{"formula": "Au2Tl2ThTe4", "sg": "C2/m, monoclinic", "case": "Pb at the Tl position, sublattice concentration 1/8", "xc": "PBEsol", "lattice constant a [Å]": 16.88, "lattice constant b [Å]": 4.561, "lattice constant c [Å]": 8.282, "mean distance from the doped site to its 9 nearest neighbours [Å]": 3.456, "change in volume per atom [%]": -0.596}
{"formula": "GaS", "sg": "R-3m, rhombohedral", "case": "Co at the Ga position, sublattice concentration 1/14", "xc": "r2SCAN+D3(BJ)", "lattice constant a [Å]": 3.601, "lattice constant c [Å]": 22.90, "mean distance from the doped site to its 4 nearest neighbours [Å]": 2.277, "change in volume per atom [%]": -0.647}
{"formula": "Bi2In2Te5", "sg": "P-3m1, trigonal", "case": "Sn at the In position, sublattice concentration 1/8", "xc": "r2SCAN+D3(BJ)", "lattice constant a [Å]": 4.334, "lattice constant c [Å]": 18.06, "mean distance from the doped site to its 3 nearest neighbours [Å]": 2.909, "change in volume per atom [%]": 0.511}
{"formula": "Sc3Se2", "sg": "Pnma, orthorhombic", "xc": "r²SCAN", "lattice constant a [Å]": 10.46, "lattice constant b [Å]": 3.696, "lattice constant c [Å]": 10.33}
{"formula": "Cu2MgSiSe4", "sg": "I-42m, tetragonal", "xc": "r²SCAN", "lattice constant a [Å]": 5.679, "lattice constant c [Å]": 10.87}
{"formula": "Cr2Ti", "sg": "Fd-3m, cubic", "case": "Ca at the Ti position, sublattice concentration 1/8", "xc": "r²SCAN", "lattice constant a [Å]": 6.882, "mean distance from the doped site to its 16 nearest neighbours [Å]": 2.933, "change in volume per atom [%]": 2.602}
{"formula": "Ni2Co2Si3Ge5", "sg": "Cm, monoclinic", "xc": "r²SCAN", "lattice constant a [Å]": 5.541, "lattice constant b [Å]": 10.69, "lattice constant c [Å]": 5.542}
{"formula": "WK3O3F3", "sg": "R3, rhombohedral", "case": "N at the O position, sublattice concentration 1/9", "xc": "HSE06", "lattice constant a [Å]": 6.257, "lattice constant c [Å]": 15.58, "mean distance from the doped site to its nearest neighbour [Å]": 1.844, "change in volume per atom [%]": 0.868}
{"formula": "RhLaSb2", "sg": "C2/m, monoclinic", "xc": "r²SCAN", "lattice constant a [Å]": 6.312, "lattice constant b [Å]": 6.311, "lattice constant c [Å]": 10.69}
{"formula": "Mg2Pd8Zn", "sg": "Cmmm", "case": "Cd substituting for Mg, 1 in 6", "xc": "r²SCAN", "lattice constant a [Å]": 5.620, "lattice constant b [Å]": 5.625, "lattice constant c [Å]": 10.86, "mean distance from the doped site to its 12 nearest neighbours [Å]": 2.811, "change in volume per atom [%]": 0.535}
{"formula": "Y3C", "sg": "Immm, orthorhombic", "xc": "r²SCAN", "lattice constant a [Å]": 3.613, "lattice constant b [Å]": 5.016, "lattice constant c [Å]": 11.42}
{"formula": "Sr2GeO4", "sg": "P21/c, monoclinic", "case": "B at the Ge position, sublattice concentration 1/4", "xc": "HSE06", "lattice constant a [Å]": 5.756, "lattice constant b [Å]": 7.195, "lattice constant c [Å]": 11.06, "mean distance from the doped site to its 4 nearest neighbours [Å]": 1.489, "change in volume per atom [%]": -3.196}
{"formula": "Sn3InLa3", "sg": "P-1, triclinic", "xc": "r²SCAN", "lattice constant a [Å]": 4.746, "lattice constant b [Å]": 6.520, "lattice constant c [Å]": 15.22}
{"formula": "Al4TaSc", "sg": "F-43m, cubic", "case": "La at the Sc position, sublattice concentration 1/4", "xc": "r²SCAN", "lattice constant a [Å]": 7.439, "mean distance from the doped site to its 16 nearest neighbours [Å]": 3.186, "change in volume per atom [%]": 3.656}
{"formula": "vacancy-ordered double perovskite Cs2TeBr6", "case": "I at the Br position, sublattice concentration 1/24", "xc": "HSE06", "lattice constant a [Å]": 11.23, "mean distance from the doped site to its nearest neighbour [Å]": 2.901, "change in volume per atom [%]": 1.146}
{"formula": "Ge7C", "sg": "Imm2, orthorhombic", "xc": "r²SCAN", "lattice constant a [Å]": 3.822, "lattice constant b [Å]": 25.06, "lattice constant c [Å]": 6.615}
{"formula": "W2NbTa", "sg": "Fm-3m, cubic", "xc": "r²SCAN", "lattice constant a [Å]": 6.454, "density [g/cm³]": 15.85, "mean distance to the nearest neighbour [Å]": 2.795, "shortest distance between two atoms [Å]": 2.795}
{"formula": "FePdNi2N", "sg": "P4/mmm", "xc": "PBEsol", "lattice constant a [Å]": 3.757, "lattice constant c [Å]": 3.782}
{"formula": "Ga4NPAs2", "sg": "Pmm2, orthorhombic", "case": "Sb at the P position, sublattice concentration 1/4", "xc": "r²SCAN", "lattice constant a [Å]": 3.802, "lattice constant b [Å]": 7.658, "lattice constant c [Å]": 5.299, "mean distance from the doped site to its 4 nearest neighbours [Å]": 2.598, "change in volume per atom [%]": 2.344}
{"formula": "PtCoO4", "sg": "I41md, tetragonal", "case": "Fe at the Co position, sublattice concentration 1/4", "xc": "r²SCAN", "lattice constant a [Å]": 6.275, "lattice constant c [Å]": 6.041, "mean distance from the doped site to its 6 nearest neighbours [Å]": 1.932, "change in volume per atom [%]": 2.062}
{"formula": "AgPdMgSr", "sg": "R3m, rhombohedral", "xc": "r²SCAN", "lattice constant a [Å]": 4.627, "lattice constant c [Å]": 15.93, "density [g/cm³]": 5.502, "mean distance to the nearest neighbour [Å]": 2.826, "shortest distance between two atoms [Å]": 2.695}
{"formula": "W2Nb4C5", "sg": "C2, monoclinic", "case": "N at the C position (site 4 of 5), sublattice concentration 1/15", "xc": "r²SCAN", "lattice constant a [Å]": 5.409, "lattice constant b [Å]": 9.478, "lattice constant c [Å]": 5.380, "mean distance from the doped site to its 6 nearest neighbours [Å]": 2.213, "change in volume per atom [%]": -0.242}
{"formula": "Zn5HgTe6", "sg": "P-4m2, tetragonal", "case": "Br at the Te position (site 2 of 3), sublattice concentration 1/12", "xc": "r²SCAN", "lattice constant a [Å]": 4.375, "lattice constant c [Å]": 18.82, "mean distance from the doped site to its 4 nearest neighbours [Å]": 2.767, "change in volume per atom [%]": 1.304}
{"formula": "WTaS2Se2", "sg": "R3m, rhombohedral", "case": "Br at the Se position (next to 3 W), sublattice concentration 1/8", "xc": "r2SCAN+D3(BJ)", "lattice constant a [Å]": 3.315, "lattice constant c [Å]": 37.06, "mean distance from the doped site to its 3 nearest neighbours [Å]": 2.605, "change in volume per atom [%]": -1.365}
{"formula": "D022 Al3Nb", "case": "Be at the Al position (site 1 of 2), 6.67% Be substitution", "xc": "r²SCAN", "lattice constant a [Å]": 3.805, "lattice constant c [Å]": 8.580, "mean distance from the doped site to its 12 nearest neighbours [Å]": 2.778, "change in volume per atom [%]": -1.467}
{"formula": "PbTe3", "sg": "P4/nmm, tetragonal", "case": "Al at the Pb position, sublattice concentration 1/8", "xc": "r²SCAN", "lattice constant a [Å]": 4.430, "lattice constant c [Å]": 13.60, "mean distance from the doped site to its 6 nearest neighbours [Å]": 2.907, "change in volume per atom [%]": -1.009}
{"formula": "IrBaO4", "sg": "C2/c, monoclinic", "xc": "r²SCAN", "lattice constant a [Å]": 6.673, "lattice constant b [Å]": 10.05, "lattice constant c [Å]": 6.242, "density [g/cm³]": 6.645, "mean distance to the nearest neighbour [Å]": 1.999, "β of the conventional cell [°]": 109.9}
{"formula": "Al2Ti2GeO9", "sg": "C2/m", "case": "P substituting for O (site 3 of 7), 1 in 18", "xc": "r²SCAN", "lattice constant a [Å]": 15.10, "lattice constant b [Å]": 5.583, "lattice constant c [Å]": 7.803, "mean distance from the doped site to its 2 nearest neighbours [Å]": 2.320, "change in volume per atom [%]": 9.004}
{"formula": "ZrNb2WS8", "sg": "Pmm2", "xc": "r2SCAN+D3(BJ)", "lattice constant a [Å]": 3.343, "lattice constant b [Å]": 12.21, "lattice constant c [Å]": 5.807, "density [g/cm³]": 5.024, "mean distance to the nearest neighbour [Å]": 2.454, "mean distance from Zr to its 6 nearest neighbours [Å]": 2.537}
{"formula": "Cu2Ta", "sg": "P6/mmm, hexagonal", "xc": "r²SCAN", "lattice constant a [Å]": 4.234, "lattice constant c [Å]": 2.604, "density [g/cm³]": 12.65, "mean distance to the nearest neighbour [Å]": 2.498, "shortest distance between two atoms [Å]": 2.445}
{"formula": "wurtzite BiIn", "case": "Te at the Bi position, sublattice concentration 1/18", "xc": "r²SCAN", "lattice constant a [Å]": 4.784, "lattice constant c [Å]": 7.828, "mean distance from the doped site to its 4 nearest neighbours [Å]": 2.983, "change in volume per atom [%]": 0.503}
{"formula": "1T-TiSe2", "sg": "P-3m1", "case": "Ir substituting for Ti, 1 in 9", "xc": "r2SCAN+rVV10", "lattice constant a [Å]": 3.514, "lattice constant c [Å]": 6.110, "mean distance from the doped site to its 6 nearest neighbours [Å]": 2.531, "change in volume per atom [%]": -1.176}